DFT results

With r2SCAN, we obtain for 6H-perovskite Ba3GdRu2O9 a modulus of elasticity in shear of 50.4 GPa, a Young's modulus of 133 GPa, a negative ratio of transverse to axial strain of 0.32, a density of 6.83 g/cm³, a bulk modulus under hydrostatic loading of 126 GPa and a universal anisotropy factor AU of 0.28.
With r2SCAN+rVV10, we obtain for La3ZrAs4 (space group Cmmm, No. 65) a modulus of elasticity in shear of 50.9 GPa, a Young's modulus of 127 GPa, a negative ratio of transverse to axial strain of 0.25, a density of 6.30 g/cm³, a bulk modulus under hydrostatic loading of 83.4 GPa and a universal anisotropy factor AU of 1.0.
With r2SCAN, we obtain for Hf6CoGa2 (space group P-62m, No. 189) a modulus of elasticity in shear of 67.6 GPa, a Young's modulus of 172 GPa, a negative ratio of transverse to axial strain of 0.27, a density of 12.3 g/cm³, a bulk modulus under hydrostatic loading of 127 GPa and a universal anisotropy factor AU of 0.10.
With r2SCAN, we obtain for Ti2Rh3Pt3 (space group Pmmm, No. 47) a modulus of elasticity in shear of 145 GPa, a Young's modulus of 368 GPa, a negative ratio of transverse to axial strain of 0.26, a density of 14.2 g/cm³, a bulk modulus under hydrostatic loading of 260 GPa and a universal anisotropy factor AU of 0.29.
Calculations on K2Cd(SeO4)2·2H2O (space group P-1, No. 2) with r2SCAN yield a modulus of elasticity in shear of 14.5 GPa, a Young's modulus of 38.1 GPa, a negative ratio of transverse to axial strain of 0.32, a density of 3.42 g/cm³, a bulk modulus under hydrostatic loading of 32.3 GPa and a universal anisotropy factor AU of 1.4.
Calculations on Ba3MgSi2O8 (space group P-3, No. 147) with r2SCAN yield a modulus of elasticity in shear of 55.2 GPa, a Young's modulus of 140 GPa, a negative ratio of transverse to axial strain of 0.27, a density of 5.18 g/cm³, a bulk modulus under hydrostatic loading of 101 GPa and a universal anisotropy factor AU of 0.39.
With r2SCAN, we obtain for K3NiO2 (space group P4_2/mnm, No. 136) a modulus of elasticity in shear of 14.6 GPa, a Young's modulus of 38.3 GPa, a negative ratio of transverse to axial strain of 0.31, a density of 2.74 g/cm³, a bulk modulus under hydrostatic loading of 31.2 GPa and a universal anisotropy factor AU of 1.8.
Calculations on GdAsTe (space group Pnma, No. 62) with r2SCAN+rVV10 yield a modulus of elasticity in shear of 47.2 GPa, a Young's modulus of 116 GPa, a negative ratio of transverse to axial strain of 0.22, a density of 7.79 g/cm³, a bulk modulus under hydrostatic loading of 69.8 GPa and a universal anisotropy factor AU of 0.27.